Simulation summary

Task: estimate the r²SCAN+rVV10 result for the reaction N-H* + SiH2(NEt2)2 → N-SiH2(NEt2)* + HNEt2 (SiH2(NEt2)2 = bis(diethylamino)silane) on a-Si$_{3}$N$_{4}$ surface bearing 4.3 NH$_{2}$ groups and 4.3 NH groups per nm² (in-plane cell area 2.33 nm²) (remark: not checked against measurements; its edge-sharing tetrahedra may be unusually reactive; one patch of a glass that a learned potential made; the slab has a lower form).
Answer: ΔE$_{r}$ for forming the adsorbed products from the non-interacting reactants -0.89 eV, reaction energy including product desorption, relative to the separated reactants -0.56 eV and energy required to desorb the gaseous product 0.33 eV

Q: What does optB88-vdW//rev-vdW-DF2 give for the reaction SiH3Cl* → SiH3* + Cl* on Si-terminated IrSi(011) (axes b < a < c) (remark: not checked against measurements)?
A: The Δ$_{r}$E for separately adsorbed species is -1.47 eV.

Q: What does rev-vdW-DF2//r²SCAN+rVV10 give for the reaction HexSH → C6H13* + S* + H* (in which further bonds part too; HexSH = hexanethiol) on clean Mo(110) surface (in-plane cell area 1.12 nm²) (remark: not checked against measurements; other bonds change too)?
A: The ΔE$_{r}$ for forming the adsorbed products from the non-interacting reactants is -4.80 eV.

Task: estimate the optB88-vdW//r²SCAN+rVV10 result for the reaction MoO2Cl2 → MoOCl2* + O* at a full inhibitor layer of acetic acid (bound by AcOH → C2H3O2* + ½ H2; 7.4 per nm²) on bare W(110) (1.48 nm² cell) (remark: not checked against measurements; the inhibitors move aside, over an unknown barrier).
Answer: ΔE$_{r}$ for forming the adsorbed products from the non-interacting reactants 0.70 eV

Task: estimate the rev-vdW-DF2 result for the reaction cyclo[C(CH2CH3)(SiH)CHCHCHCH]* → (EtCp)* + SiH* on Ni/Si-terminated NiSi(010) (axes b < a < c) (remark: not checked against measurements).
Answer: Δ$_{r}$E for separately adsorbed species -0.41 eV

Task: estimate the rev-vdW-DF2 result for the reaction NH* → H* + N* on Mo/Si-terminated tetragonal MoSi2(110) (remark: not checked against measurements).
Answer: Δ$_{r}$E for separately adsorbed species 0.14 eV

Task: estimate the rev-vdW-DF2//r²SCAN+rVV10 result for the reaction O-H* + Ru(cymene)(chd) → O-Ru(cymene)(chd·H)* (Ru(cymene)(chd) = (1,3-cyclohexadiene)(p-cymene)ruthenium) at a full inhibitor layer of (dimethylamino)trimethylsilane (bound by SiMe3(NMe2) + H* → SiC3H9* + C2H7N; 2.8 per nm²), less one molecule per cell, on a-SiO$_{2}$ with a surface OH coverage of 4.1 per nm² (in-plane cell area 1.45 nm²) (remark: not checked against measurements; one patch of a glass that a learned potential made; the slab has a lower form).
Answer: ΔE$_{r}$ for forming the adsorbed products from the non-interacting reactants 0.17 eV

Task: estimate the RPBE//r²SCAN+rVV10 result for the reaction Ga (adatom) + Al (top layer) → Ga (top layer) + Al (adatom) (an adatom's exchange into the top layer) on bare AlN(11$\bar{2}$0) surface (in-plane supercell area 1.07 nm²) (remark: not checked against measurements).
Answer: ΔE$_{rxn}$ 1.84 eV

Task: estimate the optB88-vdW//rev-vdW-DF2 result for the dissociation of adsorbed CHCHCHCHCHCO into adsorbed CCHCHCHCHCO and H on Rh(111) (remark: not checked against measurements).
Answer: Δ$_{r}$E for separately adsorbed species -0.18 eV

Q: What does HSE06-D3(BJ)//r²SCAN+rVV10 give for the etch step (*Si)SiF3 → *SiF + SiF2(g) (SiF2 leaving; once the site has reacted with 2 HF) on H-terminated Si(111) with one H per top-layer Si atom (1.15 nm² slab cell) (remark: not checked against measurements)?
A: The surface reaction energy before product desorption is 1.71 eV.

Task: estimate the rev-vdW-DF2 result for the reaction Co(iPr-amd)* + H* → Co* + HiPr-amd* on Co(0001) (HiPr-amd: N,N'-diisopropylacetamidine, iPr-amd: N,N'-diisopropylacetamidinate) (remark: this method puts whole depositions too far uphill).
Answer: Δ$_{r}$E for separately adsorbed species 0.46 eV

Task: estimate the rev-vdW-DF2//r²SCAN+rVV10 result for the reaction RuO4 → RuO3* + O* on bare Ir(111) (1.02 nm² cell) (remark: not checked against measurements).
Answer: ΔE$_{r}$ for forming the adsorbed products from the non-interacting reactants -2.78 eV

Q: What does RPBE//rev-vdW-DF2 give for the dissociation of adsorbed CH$_{3}$CH$_{2}$OH into adsorbed CH$_{2}$CH$_{2}$OH and H on Ru(0001) (remark: not checked against measurements)?
A: The Δ$_{r}$E for separately adsorbed species is 0.13 eV.

Q: What does r²SCAN+rVV10//rev-vdW-DF2 give for the elementary step cyclo[CH(SiH$_{3}$)CHCHCHCH]* → cyclo[CH(SiH$_{2}$)CHCHCHCH]* + H* on the Co/Si-terminated CoSi$_{2}$(110) surface (remark: not checked against measurements)?
A: The Δ$_{r}$E for separately adsorbed species is -0.85 eV.

Q: What does r²SCAN+rVV10 give for the reaction O-H* + Ru(PhEt)(Et-chd) → O-Ru(PhEt)(Et-chd·H)* (Ru(PhEt)(Et-chd) = (1-ethyl-1,4-cyclohexadiene)(ethylbenzene)ruthenium) on a-HfO$_{2}$ with a surface OH coverage of 6.7 per nm² (in-plane cell area 1.19 nm²) (remark: not checked against measurements; a structure isn't fully relaxed; one patch of a glass that a learned potential made)?
A: The ΔE$_{r}$ for forming the adsorbed products from the non-interacting reactants is -1.00 eV.

Task: estimate the optB88-vdW//rev-vdW-DF2 result for SiI$_{4}$* ⟶ SiI$_{3}$* + I* at the Ni-terminated (100) facet of δ-phase Ni$_{2}$Si (lattice constants b < a < c) (remark: not checked against measurements).
Answer: Δ$_{r}$E for separately adsorbed species -1.99 eV